Computed values

## C54-titanium disilicide, neutral Si vacancy, 36-atom simulation cell, Ti-rich chemical potentials
DFT (PBEsol) results
defect formation enthalpy ΔHf: 1.8 eV

## spinel trisilicon tetranitride, neutral N vacancy, 28-atom simulation cell, Si-rich chemical potentials
PET-OMat-S (machine-learned potential) results
defect formation enthalpy ΔHf: 2.3 eV

## ordered Hg₀.₅Zn₀.₅S₀.₅Se₀.₅ (space group No. 160), neutral Hg vacancy (site 2 of 4), 48-atom supercell, elemental reference states
DFT-LDA results
remark: doubtful: it includes the strain energy of another functional's geometry
defect formation enthalpy ΔHf: 2.3 eV

## Ni₄ZrSrP₄ (space group No. 12), neutral O interstitial, 30-atom supercell, elemental reference states
r2SCAN meta-GGA results
defect formation enthalpy ΔHf: -1.1 eV

## GeSi₂ (space group No. 8), neutral Si-on-Ge antisite defect (site 3 of 4), 36-atom simulation cell, Ge-rich chemical potentials
r2SCAN meta-GGA results
remark: doubtful: it includes the strain energy of another functional's geometry
defect formation enthalpy ΔHf: -0.1 eV

## ordered In₀.₇₅Ga₀.₂₅N (space group No. 156), neutral In vacancy (site 1 of 3), 32-atom supercell, elemental reference states
DFT (PBEsol) results
defect formation enthalpy ΔHf: 6.4 eV

## TaWMo2 (space group Fm-3m), neutral Mo vacancy, 32-atom cell, from the pure elements
MACE-MPA-0 (machine-learned potential) results
defect formation enthalpy ΔHf: 3.5 eV

## Al₆Cu₃Pt (space group No. 156), neutral Al-on-Cu antisite defect (site 2 of 3), 30-atom supercell, elemental reference states
rev-vdW-DF2 results
remark: doubtful: it includes the strain energy of another functional's geometry
defect formation enthalpy ΔHf: 1.5 eV